Calculated properties

formula  space group  case  method  cell volume per atom [Å³ per atom]
KReF6  Fm-3m, cubic  -  SevenNet-0 (machine-learned potential)  23.6
CaHOBr  P63mc, hexagonal  -  MACE-MPA-0 (machine-learned potential)  17.8
Pt5Cu  P-6m2, hexagonal  -  EAM (force field)  14.4
TaP  Fm-3m  -  DFT (LDA)  15.5
Zr2IrNi3Si4  P-4m2, tetragonal  -  PET-OMat-S (machine-learned potential)  14.2
In7NAs6  R3m, rhombohedral  -  DFT-r2SCAN  26.6
NiAl2  C2/m, monoclinic  (100)-plane biaxial strain: -0.75%  DFT-r2SCAN  13.1
Pb4CdSe5  I4/mmm, tetragonal  -  DFT-r2SCAN  28.4
ZrSiS4  I41/amd  at 1 GPa  DFT-HSE06  20.8
Cr2ZrTi2CP4  Imm2, orthorhombic  -  DFT-r2SCAN  14.9
MgAsP  C222, orthorhombic  -  vdW-DF-cx  23.2
CoNi4Cu2  C2/m, monoclinic  -  DFT-r2SCAN  10.8